DFT results

amorphous InGaZnO4, O atom (bonded to 1 In, 1 Ga and 2 Zn; to 2 In and 2 Zn without the defect; 3.63 Å from the defect) at an O vacancy (charge 0; the missing O was bonded to 2 In, 1 Ga and 1 Zn; nearest metals In at 2.1 Å, Zn at 2.2 Å, In at 2.3 Å, Ga at 2.4 Å and Zn at 3.3 Å) by DFT (r2SCAN) (remark: not checked against measurements; a learned potential made the glass; with the core hole its sign may differ) -> O 1s binding energy shift in the initial-state approximation, relative to the O mean in the pristine film 0.07 eV, initial-state contribution to the O 1s binding energy shift, referenced to the same atom with no defect present -0.14 eV
amorphous In-Ga-Zn-O (In:Ga:Zn = 2:1:2), O atom (bonded to 1 In, 2 Ga and 1 Zn; 2.98 Å from the defect) at an O vacancy (charge +2; the missing O was bonded to 1 In, 1 Ga and 1 Zn; nearest metals Zn at 2.3 Å, Ga at 2.7 Å, In at 3.0 Å, In at 3.1 Å and Ga at 3.4 Å) by DFT (r2SCAN) (remark: not checked against measurements; a learned potential made the glass; without the cell's charged background, about 0.2 eV higher per unit of positive charge; with the core hole its sign may differ) -> O 1s binding energy shift in the initial-state approximation, relative to the O mean in the pristine film 0.93 eV, initial-state contribution to the O 1s binding energy shift, referenced to the same atom with no defect present 0.22 eV
amorphous In-Ga-Zn oxide (In:Ga:Zn = 2:1:3), O atom (bonded to 1 In, 1 Ga and 1 Zn; 3.82 Å from the defect) at an O vacancy (charge 0; the missing O was bonded to 1 In and 2 Zn; nearest metals In at 1.2 Å, Zn at 2.3 Å, Zn at 2.4 Å, In at 3.0 Å and Zn at 3.1 Å) by DFT (r2SCAN) (remark: not checked against measurements; a learned potential made the glass; includes a lasting rearrangement of the glass; with the core hole its sign may differ) -> O 1s binding energy shift in the initial-state approximation, relative to the O mean in the pristine film -0.10 eV, initial-state contribution to the O 1s binding energy shift, referenced to the same atom with no defect present 0.13 eV
amorphous In-Ga-Zn-O (In:Ga:Zn = 3:1:2), O atom (bonded to 3 In and 1 Zn; 3.65 Å from the defect) at an O vacancy (charge +2; the missing O was bonded to 3 In and 1 Zn; nearest metals In at 2.4 Å, In at 2.4 Å, In at 2.4 Å, Zn at 2.9 Å and In at 3.2 Å) by DFT (r2SCAN) (remark: not checked against measurements; a learned potential made the glass; without the cell's charged background, about 0.2 eV higher per unit of positive charge; with the core hole its sign may differ) -> O 1s binding energy shift in the initial-state approximation, relative to the O mean in the pristine film -0.31 eV, initial-state contribution to the O 1s binding energy shift, referenced to the same atom with no defect present -0.26 eV
amorphous In-Ga-Zn-O (In:Ga:Zn = 1:1:4), O atom (bonded to 1 Ga and 2 Zn; 3.70 Å from the defect) at an O vacancy (charge 0; the missing O was bonded to 1 Ga and 2 Zn; nearest metals Zn at 1.5 Å, Ga at 1.6 Å, Zn at 1.8 Å, Zn at 3.4 Å and In at 3.6 Å) by DFT (r2SCAN) (remark: not checked against measurements; a learned potential made the glass; with the core hole its sign may differ) -> O 1s binding energy shift in the initial-state approximation, relative to the O mean in the pristine film -0.36 eV, initial-state contribution to the O 1s binding energy shift, referenced to the same atom with no defect present 0.01 eV
amorphous In-Zn mixed oxide with a molar In-to-Zn ratio of 1:1, O atom (bonded to 1 In and 3 Zn; 3.35 Å from the defect) at an O vacancy (charge 0; the missing O was bonded to 2 In and 3 Zn; nearest metals Zn at 1.7 Å, In at 2.0 Å, Zn at 2.2 Å, Zn at 2.6 Å and In at 2.6 Å) by DFT (r2SCAN) (remark: not checked against measurements; a learned potential made the glass; with the core hole its sign may differ) -> O 1s binding energy shift in the initial-state approximation, relative to the O mean in the pristine film -0.01 eV, initial-state contribution to the O 1s binding energy shift, referenced to the same atom with no defect present 0.15 eV
amorphous In-Ga-Zn-O (In:Ga:Zn = 3:2:1), O atom (bonded to 1 In, 1 Ga and 1 Zn; 2.28 Å from the defect) at interstitial H (charge -1; as a hydroxyl; nearest metals Zn at 2.6 Å, Ga at 2.6 Å, In at 2.8 Å, Ga at 2.9 Å and Zn at 3.3 Å) by DFT (r2SCAN) (remark: not checked against measurements; a learned potential made the glass; metals trap two of the electrons, and in HSE06 such forms are almost never as stable as charge +1; includes a lasting rearrangement of the glass; without the cell's charged background, about 0.2 eV higher per unit of positive charge; with the core hole its sign may differ) -> O 1s binding energy shift in the initial-state approximation, relative to the O mean in the pristine film -0.50 eV, initial-state contribution to the O 1s binding energy shift, referenced to the same atom with no defect present 0.15 eV
amorphous In-Ga mixed oxide with a molar In-to-Ga ratio of 1:5, O atom (bonded to 3 Ga; 2.75 Å from the defect) (the lower in shift of 2 such) at an O vacancy holding one H (charge -1; as H on metal; the missing O was bonded to 3 Ga; nearest metals Ga at 1.6 Å, In at 1.8 Å, Ga at 2.1 Å, Ga at 3.1 Å and Ga at 3.4 Å) by DFT (r2SCAN) (remark: not checked against measurements; a learned potential made the glass; metals trap two of the electrons, and in HSE06 such forms are almost never as stable as charge +1; without the cell's charged background, about 0.2 eV higher per unit of positive charge; with the core hole its sign may differ) -> O 1s binding energy shift in the initial-state approximation, relative to the O mean in the pristine film -0.21 eV, initial-state contribution to the O 1s binding energy shift, referenced to the same atom with no defect present -0.32 eV
amorphous In-Ga mixed oxide with a molar In-to-Ga ratio of 1:1, O atom (neighbours Ga at 1.91 Å (which has 5 O), In at 2.09 Å (4 O), In at 2.13 Å (5 O); 3.06 Å from the defect) at an O vacancy (charge 0; the missing O was bonded to 2 In and 1 Ga; nearest metals In at 1.8 Å, In at 2.3 Å, Ga at 3.0 Å, Ga at 3.1 Å and Ga at 3.3 Å) by DFT (r2SCAN) (remark: not checked against measurements; a learned potential made the glass; with the core hole its sign may differ) -> O 1s binding energy shift in the initial-state approximation, relative to the O mean in the pristine film -0.30 eV, initial-state contribution to the O 1s binding energy shift, referenced to the same atom with no defect present -0.33 eV
amorphous In-Ga-Zn oxide (In:Ga:Zn = 3:1:1), O atom (bonded to 1 In, 1 Ga and 1 Zn; 3.91 Å from the defect) at interstitial H (charge -1; as a hydroxyl; nearest metals In at 2.5 Å, Zn at 2.7 Å, In at 2.7 Å, In at 2.8 Å and In at 3.1 Å) by DFT (r2SCAN) (remark: not checked against measurements; a learned potential made the glass; it may ionize in a larger cell; metals trap two of the electrons, and in HSE06 such forms are almost never as stable as charge +1; includes a lasting rearrangement of the glass; without the cell's charged background, about 0.2 eV higher per unit of positive charge; with the core hole its sign may differ) -> O 1s binding energy shift in the initial-state approximation, relative to the O mean in the pristine film -0.87 eV, initial-state contribution to the O 1s binding energy shift, referenced to the same atom with no defect present -0.08 eV
amorphous In-Zn oxide (In:Zn = 1:3), O atom (bonded to 1 In and 3 Zn; 2.46 Å from the defect) at interstitial H (charge +1; as a hydroxyl; nearest metals Zn at 2.4 Å, Zn at 2.4 Å, Zn at 2.5 Å, Zn at 2.9 Å and Zn at 2.9 Å) by DFT (r2SCAN) (remark: not checked against measurements; a learned potential made the glass; without the cell's charged background, about 0.2 eV higher per unit of positive charge; with the core hole its sign may differ) -> O 1s binding energy shift in the initial-state approximation, relative to the O mean in the pristine film 0.03 eV, initial-state contribution to the O 1s binding energy shift, referenced to the same atom with no defect present 0.27 eV
amorphous In-Ga-Zn-O (In:Ga:Zn = 5:1:3), O atom (bonded to 3 In and 1 Zn; 2.76 Å from the defect) at interstitial H (charge +1; as a hydroxyl; nearest metals Zn at 2.4 Å, In at 2.7 Å, In at 2.9 Å, In at 2.9 Å and In at 2.9 Å) by DFT (r2SCAN) (remark: not checked against measurements; a learned potential made the glass; includes a lasting rearrangement of the glass; without the cell's charged background, about 0.2 eV higher per unit of positive charge; with the core hole its sign may differ) -> O 1s binding energy shift in the initial-state approximation, relative to the O mean in the pristine film -0.45 eV, initial-state contribution to the O 1s binding energy shift, referenced to the same atom with no defect present -0.58 eV